orthorhombic W3B in Cmcm by DFT-r2SCAN -> absorption cross section per unit volume of a small sphere in water from 400 to 700 nm 10 μm²/μm³, absorption cross section per unit volume of a small sphere in water from 700 to 1350 nm 4.1 μm²/μm³